Simulation summary

With r2SCAN+U, we obtain for the NaBi₂FeO₆ (010) surface in P2₁ (remark: may be polar) an E_surf of 0.87 J/m^2.
With DFT (r2SCAN), we obtain for CsInTe₂ in I4/mcm a mass density of 5.15 g/cm3 and a cohesive energy per atom of 2.83 eV/atom.
With r2SCAN+rVV10, we obtain for HgGaSbTe in R3m a net magnetic moment μ of 0.00 Bohr magnetons per atom.
Calculations on Mn₅Co₆Ga in P3̄m1 with DFT (r2SCAN) yield a formation energy from the elements of -0.15 eV/atom.
With hybrid DFT (HSE06), we obtain for TeSO₅ in P1̄ a calculated Eg (direct) of 4.85 eV, a mass density of 4.01 g/cm3 and an energy relative to competing phases of -13 meV per atom.
Calculations on the Sr₂PtAs₂ (011) surface in Immm with DFT (r2SCAN) yield an E_surf of 0.56 J/m^2.
With DFT (r2SCAN), we obtain for Gd₅Y₃O₁₂ in I2₁2₁2₁ (remark: the magnetic order is undecided) a largest atom-resolved magnetic moment of 6.85 μ_B, a Js of 0.26 T and a ferromagnetic stabilization energy relative to the lowest competing magnetic order of -4 meV per magnetic atom.
With Boltzmann equation in r2SCAN+U, we obtain for Li₄V₃OF₁₁ in P1 a relative contribution of phonon coherences to the lattice thermal conductivity at room temperature (BTE, r2SCAN+U) of 39.10 % and an average phonon linewidth-to-frequency ratio at room temperature from the Boltzmann transport equation with r2SCAN+U of 5.58 %.
Calculations on La4BiTe7 in P-42m with r2SCAN+rVV10, with independent particles yield a film k at 365 nm of 1.81 and a n_film(365 nm) of 3.16.
With DFT (r2SCAN), we obtain for geikielite (MgTiO3) in R-3 a LTC in the direction of easiest heat flow at room temperature from the phonon Boltzmann equation at the r2SCAN level of 12.30 W m-1 K-1.
With r2SCAN+rVV10, we obtain for ordered Mg₀.₅Hg₀.₅SiP₂ in I4̄ a mass density of 4.04 g/cm3, an energy relative to competing phases of 1 meV per atom and a cohesive energy per atom of 3.62 eV/atom.
Calculations on Nb₂O₅ (niobium(V) oxide) in C2 with DFT (r2SCAN) yield an electronic contribution to the dielectric constant from r2SCAN of 6.25.
Calculations on ZnIn₂SnP₄ in I4̄ (temperature: 300) with r2SCAN+rVV10 yield a LTC in the direction of easiest heat flow at room temperature from the phonon Boltzmann equation at the r2SCAN level of 41.77 W m-1 K-1, an average LTC at room temperature excluding isotope scattering, from r2SCAN Boltzmann transport calculations of 43.21 W m-1 K-1, a relative weight of four-phonon processes in the scattering of heat-conducting phonons at room temperature (r2SCAN Boltzmann transport) of 20.9 %, a r2SCAN BTE mean free path Λ50 at 50% thermal conductivity accumulation at room temperature of 535.6 nm, a κL along a at room temperature (BTE, r2SCAN) of 41.77 W m-1 K-1 and a lattice thermal conductivity along the b axis at room temperature (BTE, r2SCAN) of 41.77 W m-1 K-1.
With derived from displacements and Berry phases for the dielectric response (r2SCAN), we obtain for Zr11VO24 in P1 a mean wavenumber of the polar vibrational modes of 290 cm⁻¹.
Calculations on Cu₂MgSnTe₄ in I4̄2m with perturbation theory (r2SCAN) yield a high-frequency dielectric constant ε∞ used in the AMSET calculation of 12.0.
With DFT (r2SCAN), we obtain for CaSc₄O₆ in C2/m a net magnetic moment μ of 0.00 Bohr magnetons per atom.